Relaxed structures from a DFT study of SiH2I2 adsorbed on Si-terminated tetragonal WSi2(112) precovered with 5.6 I per nm²

They can include metastable forms and reference structures, such as a clean host or a free molecule. Learned potentials proposed many of the starting structures, and made any amorphous part.

A slab (H2I9Si61W24), relaxed in rev-vdW-DF2 with the first 48 atoms held:
96
Lattice="12.8777 0 0 -3.2607 9.6582 0 0 0 27.5" pbc="T T F"
Si 3.079 3.092 6
Si 9.518 3.092 6
Si -0.154 6.311 6
Si 6.285 6.311 6
Si 3.051 9.531 6
Si 9.49 9.531 6
Si 5.51 2.3 6.67
Si 11.949 2.3 6.67
Si 2.276 5.519 6.67
Si 8.715 5.519 6.67
Si -0.957 8.739 6.67
Si 5.482 8.739 6.67
W 1.479 1.485 7.322
W 7.918 1.485 7.322
W 4.685 4.705 7.322
W 11.124 4.705 7.322
W 1.451 7.924 7.322
W 7.89 7.924 7.322
Si 3.887 0.671 7.973
Si 10.326 0.671 7.973
Si 0.654 3.89 7.973
Si 7.093 3.89 7.973
Si 3.86 7.109 7.973
Si 10.299 7.109 7.973
Si 3.085 3.098 8.643
Si 9.524 3.098 8.643
Si -0.148 6.317 8.643
Si 6.29 6.317 8.643
Si 3.057 9.537 8.643
Si 9.496 9.537 8.643
W 5.493 2.283 9.294
W 11.932 2.283 9.294
W 2.26 5.503 9.294
W 8.699 5.503 9.294
W -0.973 8.722 9.294
W 5.465 8.722 9.294
Si 1.462 1.468 9.946
Si 7.901 1.468 9.946
Si 4.668 4.688 9.946
Si 11.107 4.688 9.946
Si 1.435 7.907 9.946
Si 7.874 7.907 9.946
Si 3.893 0.676 10.616
Si 10.332 0.676 10.616
Si 0.66 3.896 10.616
Si 7.099 3.896 10.616
Si 3.866 7.115 10.616
Si 10.304 7.115 10.616
W -0.149 6.318 11.249
W 6.28 6.313 11.245
W 3.091 3.094 11.267
W 9.524 3.078 11.258
W 3.056 9.531 11.254
W 9.475 9.535 11.274
Si 5.518 2.302 11.896
Si 11.937 2.293 11.886
Si 2.279 5.508 11.883
Si 8.679 5.523 11.907
Si -0.942 8.738 11.876
Si 5.425 8.776 11.876
Si 4.698 4.708 12.675
Si 7.971 7.865 12.666
Si 7.885 1.444 12.81
Si 1.481 1.462 12.8
Si 11.116 4.676 12.766
Si 1.429 7.894 12.77
W 3.918 0.685 13.137
W 0.677 3.912 13.124
W 10.352 7.13 13.143
W 7.123 3.916 13.177
W 3.859 7.098 13.169
W 10.369 0.728 13.252
Si 9.514 3.055 13.839
Si 3.083 3.066 13.878
Si -0.176 6.262 13.862
Si 3.024 9.421 13.904
Si 9.519 9.467 13.882
Si 6.037 8.094 14.09
Si -0.619 2.232 14.491
Si 5.72 2.156 14.5
Si 9.078 5.365 14.507
Si 2.254 5.564 14.502
Si 5.985 5.789 14.507
Si -0.839 8.753 14.492
I 9.636 0.063 16.02
I 5.791 1.86 16.985
I -0.451 2.238 16.981
I 9.473 5.216 16.963
I 1.765 5.623 16.965
I 5.615 5.781 16.989
I -0.86 8.8 16.973
H 3.492 8.448 17.698
Si 3.677 8.256 19.157
H 3.846 6.839 19.563
I 5.715 9.478 19.826
I 1.711 9.144 20.334

A slab (H2I9Si61W24), relaxed in rev-vdW-DF2 with the first 48 atoms held:
96
Lattice="12.8777 0 0 -3.2607 9.6582 0 0 0 27.5" pbc="T T F"
Si 3.079 3.092 6
Si 9.518 3.092 6
Si -0.154 6.311 6
Si 6.285 6.311 6
Si 3.051 9.531 6
Si 9.49 9.531 6
Si 5.51 2.3 6.67
Si 11.949 2.3 6.67
Si 2.276 5.519 6.67
Si 8.715 5.519 6.67
Si -0.957 8.739 6.67
Si 5.482 8.739 6.67
W 1.479 1.485 7.322
W 7.918 1.485 7.322
W 4.685 4.705 7.322
W 11.124 4.705 7.322
W 1.451 7.924 7.322
W 7.89 7.924 7.322
Si 3.887 0.671 7.973
Si 10.326 0.671 7.973
Si 0.654 3.89 7.973
Si 7.093 3.89 7.973
Si 3.86 7.109 7.973
Si 10.299 7.109 7.973
Si 3.085 3.098 8.643
Si 9.524 3.098 8.643
Si -0.148 6.317 8.643
Si 6.29 6.317 8.643
Si 3.057 9.537 8.643
Si 9.496 9.537 8.643
W 5.493 2.283 9.294
W 11.932 2.283 9.294
W 2.26 5.503 9.294
W 8.699 5.503 9.294
W -0.973 8.722 9.294
W 5.465 8.722 9.294
Si 1.462 1.468 9.946
Si 7.901 1.468 9.946
Si 4.668 4.688 9.946
Si 11.107 4.688 9.946
Si 1.435 7.907 9.946
Si 7.874 7.907 9.946
Si 3.893 0.676 10.616
Si 10.332 0.676 10.616
Si 0.66 3.896 10.616
Si 7.099 3.896 10.616
Si 3.866 7.115 10.616
Si 10.304 7.115 10.616
W 3.073 3.088 11.27
W 9.528 3.086 11.293
W -0.155 6.311 11.251
W 6.287 6.319 11.262
W 3.059 9.541 11.262
W 9.495 9.537 11.274
Si 5.51 2.292 11.88
Si 2.266 5.528 11.874
Si 8.723 5.529 11.883
Si -0.953 8.73 11.888
Si 5.477 8.748 11.882
Si 11.928 2.289 12.003
Si 1.525 1.442 12.612
Si 4.647 4.684 12.748
Si 7.859 7.912 12.717
Si 7.882 1.464 12.805
Si 11.154 4.718 12.762
Si 1.428 7.881 12.779
W 7.067 3.928 13.13
W 3.876 7.127 13.133
W 10.316 0.617 13.186
W 3.925 0.68 13.155
W 0.726 3.92 13.165
W 10.321 7.165 13.153
Si 9.363 3.362 13.83
Si 3.092 3.026 13.883
Si -0.152 6.228 13.882
Si 6.236 6.263 13.864
Si 3.022 9.472 13.872
Si 9.441 9.495 13.898
Si 5.606 2.319 14.499
Si 2.528 5.437 14.487
Si 8.611 5.787 14.511
Si -0.662 8.566 14.506
Si 5.532 8.652 14.498
Si 0.283 2.078 14.756
I 10.236 1.997 15.765
I 5.692 2.18 16.987
I 2.697 5.362 16.961
I 8.588 5.639 17.008
I -0.329 8.075 16.961
I 5.452 8.502 17.005
I 1.007 1.747 17.12
H -0.819 4.564 17.685
Si -1.197 4.628 19.121
H -1.951 5.857 19.474
I 10.26 2.68 19.646
I 0.842 4.585 20.492

A slab (H2I9Si61W24), relaxed in rev-vdW-DF2 with the first 48 atoms held:
96
Lattice="12.8777 0 0 -3.2607 9.6582 0 0 0 27.5" pbc="T T F"
Si 3.079 3.092 6
Si 9.518 3.092 6
Si -0.154 6.311 6
Si 6.285 6.311 6
Si 3.051 9.531 6
Si 9.49 9.531 6
Si 5.51 2.3 6.67
Si 11.949 2.3 6.67
Si 2.276 5.519 6.67
Si 8.715 5.519 6.67
Si -0.957 8.739 6.67
Si 5.482 8.739 6.67
W 1.479 1.485 7.322
W 7.918 1.485 7.322
W 4.685 4.705 7.322
W 11.124 4.705 7.322
W 1.451 7.924 7.322
W 7.89 7.924 7.322
Si 3.887 0.671 7.973
Si 10.326 0.671 7.973
Si 0.654 3.89 7.973
Si 7.093 3.89 7.973
Si 3.86 7.109 7.973
Si 10.299 7.109 7.973
Si 3.085 3.098 8.643
Si 9.524 3.098 8.643
Si -0.148 6.317 8.643
Si 6.29 6.317 8.643
Si 3.057 9.537 8.643
Si 9.496 9.537 8.643
W 5.493 2.283 9.294
W 11.932 2.283 9.294
W 2.26 5.503 9.294
W 8.699 5.503 9.294
W -0.973 8.722 9.294
W 5.465 8.722 9.294
Si 1.462 1.468 9.946
Si 7.901 1.468 9.946
Si 4.668 4.688 9.946
Si 11.107 4.688 9.946
Si 1.435 7.907 9.946
Si 7.874 7.907 9.946
Si 3.893 0.676 10.616
Si 10.332 0.676 10.616
Si 0.66 3.896 10.616
Si 7.099 3.896 10.616
Si 3.866 7.115 10.616
Si 10.304 7.115 10.616
W 3.075 3.093 11.246
W 9.523 3.098 11.25
W -0.151 6.312 11.252
W 6.269 6.316 11.276
W 3.057 9.517 11.255
W 9.503 9.533 11.268
Si 5.473 2.302 11.908
Si 11.951 2.288 11.883
Si 8.731 5.519 11.877
Si 2.218 5.558 11.877
Si -0.95 8.741 11.898
Si 5.47 8.732 11.885
Si 1.494 1.49 12.679
Si 4.769 4.645 12.662
Si 7.91 1.456 12.765
Si 11.103 4.673 12.769
Si 1.417 7.884 12.802
Si 7.892 7.9 12.8
W 10.348 0.693 13.125
W 7.147 3.911 13.144
W 10.329 7.124 13.14
W 3.918 0.695 13.18
W 0.654 3.879 13.166
W 3.901 7.168 13.249
Si 3.047 9.494 13.833
Si 9.496 3.041 13.864
Si -0.18 6.197 13.902
Si 6.312 6.248 13.885
Si 9.492 9.503 13.88
Si 2.84 4.861 14.08
Si 5.877 2.141 14.504
Si 11.924 2.349 14.503
Si 2.775 2.558 14.533
Si 8.834 5.531 14.494
Si -0.731 8.581 14.506
Si 5.79 8.669 14.486
I 3.122 6.526 15.996
I 6.276 1.924 16.953
I 11.475 2.469 16.959
I 2.426 2.6 17.012
I 8.777 5.565 16.987
I -0.629 8.252 16.991
I 5.969 8.686 16.979
H 5.385 5.002 17.899
Si 5.379 5.408 19.327
H 6.361 6.479 19.634
I 3.13 6.265 19.865
I 5.931 3.454 20.705

A slab (H2I9Si61W24), relaxed in rev-vdW-DF2 with the first 48 atoms held:
96
Lattice="12.8777 0 0 -3.2607 9.6582 0 0 0 27.5" pbc="T T F"
Si 3.079 3.092 6
Si 9.518 3.092 6
Si -0.154 6.311 6
Si 6.285 6.311 6
Si 3.051 9.531 6
Si 9.49 9.531 6
Si 5.51 2.3 6.67
Si 11.949 2.3 6.67
Si 2.276 5.519 6.67
Si 8.715 5.519 6.67
Si -0.957 8.739 6.67
Si 5.482 8.739 6.67
W 1.479 1.485 7.322
W 7.918 1.485 7.322
W 4.685 4.705 7.322
W 11.124 4.705 7.322
W 1.451 7.924 7.322
W 7.89 7.924 7.322
Si 3.887 0.671 7.973
Si 10.326 0.671 7.973
Si 0.654 3.89 7.973
Si 7.093 3.89 7.973
Si 3.86 7.109 7.973
Si 10.299 7.109 7.973
Si 3.085 3.098 8.643
Si 9.524 3.098 8.643
Si -0.148 6.317 8.643
Si 6.29 6.317 8.643
Si 3.057 9.537 8.643
Si 9.496 9.537 8.643
W 5.493 2.283 9.294
W 11.932 2.283 9.294
W 2.26 5.503 9.294
W 8.699 5.503 9.294
W -0.973 8.722 9.294
W 5.465 8.722 9.294
Si 1.462 1.468 9.946
Si 7.901 1.468 9.946
Si 4.668 4.688 9.946
Si 11.107 4.688 9.946
Si 1.435 7.907 9.946
Si 7.874 7.907 9.946
Si 3.893 0.676 10.616
Si 10.332 0.676 10.616
Si 0.66 3.896 10.616
Si 7.099 3.896 10.616
Si 3.866 7.115 10.616
Si 10.304 7.115 10.616
W 3.082 3.09 11.273
W 9.519 3.101 11.251
W -0.162 6.318 11.282
W 6.285 6.317 11.256
W 3.057 9.53 11.262
W 9.495 9.531 11.278
Si 5.518 2.295 11.875
Si 11.931 2.305 11.884
Si 2.277 5.532 11.885
Si 8.719 5.522 11.885
Si 5.491 8.738 11.881
Si -0.965 8.714 11.993
Si 1.449 1.508 12.605
Si 4.678 4.685 12.731
Si 7.899 1.457 12.759
Si 11.082 4.674 12.805
Si 7.849 7.898 12.763
Si 1.451 7.952 12.798
W 0.681 3.884 13.14
W 7.107 3.906 13.136
W 3.893 7.133 13.143
W 3.925 0.737 13.166
W 10.364 0.698 13.158
W 10.25 7.102 13.184
Si 0.059 6.175 13.827
Si 3.051 3.075 13.877
Si 9.428 3.074 13.868
Si 6.192 6.292 13.867
Si 3.023 9.508 13.884
Si 9.449 9.484 13.901
Si 5.592 2.365 14.492
Si 11.813 2.536 14.496
Si 2.517 5.428 14.515
Si 8.501 5.725 14.493
Si 5.458 8.909 14.508
Si 2.087 0.256 14.76
I -1.288 7.04 15.793
I 11.245 2.919 16.928
I 5.678 2.418 16.983
I 2.397 5.446 17.008
I 8.243 5.835 16.991
I 5.314 8.864 16.992
I 1.796 1.106 17.094
H 1.446 8.698 17.671
Si 1.164 8.779 19.129
H 4.05 0.485 19.578
I -0.709 7.256 19.645
I 3.167 8.099 20.38

A slab (H2I9Si61W24), relaxed in rev-vdW-DF2 with the first 48 atoms held:
96
Lattice="12.8777 0 0 -3.2607 9.6582 0 0 0 27.5" pbc="T T F"
Si 3.079 3.092 6
Si 9.518 3.092 6
Si -0.154 6.311 6
Si 6.285 6.311 6
Si 3.051 9.531 6
Si 9.49 9.531 6
Si 5.51 2.3 6.67
Si 11.949 2.3 6.67
Si 2.276 5.519 6.67
Si 8.715 5.519 6.67
Si -0.957 8.739 6.67
Si 5.482 8.739 6.67
W 1.479 1.485 7.322
W 7.918 1.485 7.322
W 4.685 4.705 7.322
W 11.124 4.705 7.322
W 1.451 7.924 7.322
W 7.89 7.924 7.322
Si 3.887 0.671 7.973
Si 10.326 0.671 7.973
Si 0.654 3.89 7.973
Si 7.093 3.89 7.973
Si 3.86 7.109 7.973
Si 10.299 7.109 7.973
Si 3.085 3.098 8.643
Si 9.524 3.098 8.643
Si -0.148 6.317 8.643
Si 6.29 6.317 8.643
Si 3.057 9.537 8.643
Si 9.496 9.537 8.643
W 5.493 2.283 9.294
W 11.932 2.283 9.294
W 2.26 5.503 9.294
W 8.699 5.503 9.294
W -0.973 8.722 9.294
W 5.465 8.722 9.294
Si 1.462 1.468 9.946
Si 7.901 1.468 9.946
Si 4.668 4.688 9.946
Si 11.107 4.688 9.946
Si 1.435 7.907 9.946
Si 7.874 7.907 9.946
Si 3.893 0.676 10.616
Si 10.332 0.676 10.616
Si 0.66 3.896 10.616
Si 7.099 3.896 10.616
Si 3.866 7.115 10.616
Si 10.304 7.115 10.616
W 3.083 3.091 11.249
W 3.047 9.532 11.245
W 9.493 9.537 11.247
W 9.502 3.098 11.275
W -0.142 6.314 11.27
W 6.291 6.297 11.264
Si 5.452 2.339 11.88
Si 11.966 2.299 11.876
Si 2.284 5.52 11.897
Si 8.704 5.512 11.884
Si -0.954 8.727 11.881
Si 5.444 8.743 11.907
Si 8.002 1.426 12.661
Si 1.464 7.928 12.672
Si 1.452 1.454 12.769
Si 4.652 4.66 12.817
Si 11.125 4.685 12.803
Si 7.882 7.897 12.761
W 10.378 0.693 13.142
W 0.687 3.903 13.139
W 10.319 7.135 13.125
W 3.886 0.661 13.163
W 3.889 7.134 13.177
W 7.136 3.945 13.261
Si 6.279 6.281 13.847
Si 3.05 2.974 13.9
Si 9.542 3.041 13.882
Si -0.155 6.288 13.886
Si 9.454 9.491 13.863
Si 6.078 1.617 14.082
Si 12.013 2.371 14.495
Si 2.52 5.35 14.502
Si 8.975 5.501 14.486
Si 5.815 8.603 14.504
Si -1.033 8.844 14.495
Si 2.719 8.969 14.529
I 6.44 3.224 16.03
I -1.565 9.119 16.936
I 11.914 2.501 16.976
I 2.714 4.938 16.975
I 9.093 5.603 16.977
I 6.134 8.545 16.971
I 2.239 8.894 16.976
H -0.151 6.142 18.053
Si -0.483 6.148 19.5
H -1.947 6.196 19.752
I 0.401 4.088 20.511
I 0.527 8.124 20.556
